DFT results

| Crystal | Symmetry | System | Functional | Volume [Å³/atom] |
|---|---|---|---|---|
| HgZnS2 | P3m1 | -2% biaxial strain in the (0001) plane | PET-OMat-S (machine-learned potential) | 22.8 |
| monoclinic NbSnPtS6 | Cm | -0.8% biaxial strain in the (010) plane | PBE+D3(BJ) | 19.6 |
| CuBiBr2I2 | P2/m | at 1.5 GPa | LDA+U | 28.4 |
| monoclinic Cd3SSe2 | Cm | -0.5% uniaxial strain along [001] | PBEsol | 27.0 |
| tetragonal Fe3Co2Ni | P4/mmm | - | LDA | 10.6 |
| SnGe | F-43m | - | PBEsol | 28.6 |
| GeSi2C2 | R3m | at 6 GPa | GFN1-xTB (tight binding) | 12.8 |
| rhombohedral TiTa6 | R-3 | +2.25% biaxial strain in the (0001) plane | EAM (force field) | 18.5 |